Calculated properties

At the r2SCAN ΔSCF on r2SCAN+rVV10 geometries level, an N atom (in a molecule with no bond to the surface; bonded to N and C) of intact adsorbed benzotriazole on a-SiO2 with CH3 bonded to surface Si at 4.1 groups/nm² (surface concentration Γ = 0.69 nm⁻²) (remark: not checked against measurements; one small patch, and a learned potential made the glass) shows a core-level N 1s binding-energy shift (relative to N bonded to N and C in gaseous benzotriazole) of -1.26 eV, an initial-state part of the N 1s shift (relative to N bonded to N and C in gaseous benzotriazole) of -0.36 eV and a final-state (screening) part of the N 1s shift (relative to N bonded to N and C in gaseous benzotriazole) of -0.90 eV. At the PBEsol ΔSCF on r2SCAN+rVV10 geometries level, an N atom (bonded to 2 H and C, and to Si of the surface) of intact adsorbed aniline on bare (0001)-oriented β-Si3N4 surface (surface concentration Γ = 0.67 nm⁻²) (remark: not checked against measurements; the surface is metastable, as it has a lower form) shows a ΔBE(N 1s) vs. N bonded to 2 H and C in C6H5NH2(g) of 1.98 eV. At the RPBE ΔSCF on r2SCAN+rVV10 geometries level, an N atom (bonded to H, C and N) of intact adsorbed benzotriazole on (2×2)-O_hcp/Ru(0001) at θ_O = 0.25 (surface concentration Γ = 0.99 nm⁻²) (remark: not checked against measurements) shows a core-level N 1s binding-energy shift (relative to N bonded to H, C and N in gaseous benzotriazole, after adding the adsorbate-free surface's work function) of -1.28 eV. According to r2SCAN ΔSCF on r2SCAN+rVV10 geometries, an N atom (bonded to 2 H and C, and to Hf of the surface) of intact adsorbed aniline on HfO2 (amorphous, 6.7 surface F per nm²) (surface concentration Γ = 0.84 nm⁻²) (remark: not checked against measurements; one small patch, and a learned potential made the glass; the surface is metastable, as it has a lower form) has a ΔBE(N 1s) vs. N bonded to 2 H and C in C6H5NH2(g) of 1.30 eV, an initial-state part of the N 1s shift (relative to N bonded to 2 H and C in gaseous aniline) of 2.46 eV and a final-state (screening) part of the N 1s shift (relative to N bonded to 2 H and C in gaseous aniline) of -1.16 eV. According to HSE06 ΔSCF on r2SCAN geometries, a nitrogen–aluminum divacancy in 2H-AlN (charge -2, atom: N with 3 Al at 1.78 to 1.80 Å, 2.1 Å from the defect) (remark: such values missed their lab check) has a binding-energy shift of the N 1s photoemission peak from its position in the defect-free material of -2.64 eV.